Calculated properties

Pt$_{2}$CuAl$_{5}$ in Pm / GGA-PBEsol / ρ 8.363 g/cm3 / average distance from each atom to its closest neighbor 2.551 Å / a-axis length 4.454 Å / b-axis lattice constant 3.063 Å / cell length c 8.782 Å / interaxial angle β in the conventional cell 102.7 deg
Mn$_{2}$FePd$_{3}$ in Cmmm / LDA (remark: doubtful) / net magnetic moment μ 1.28 μ_B/atom
Li$_{2}$SiO$_{3}$ in Cmc2$_{1}$, -2.4% isotropic strain within the (100) plane / r²SCAN / ε(0) 5.9 [observed: unstrained Li2SiO3 (Cmc21): static permittivity = 6.7 (1 kHz to 10 MHz)]
Mo$_{4}$SSe$_{7}$ in P3m1, -1% isotropic strain within the (0001) plane / GFN1-xTB (tight binding) (remark: doubtful: it relaxed to a cell whose proportions differ from the given one's by over 8%) / harmonic average of the effective mass of holes over crystal directions 1.480 m₀ / E(ε) − E(0) 1.976 meV per atom / mean in-plane stress σ$_{∥}$ (positive = tensile) -1.614 GPa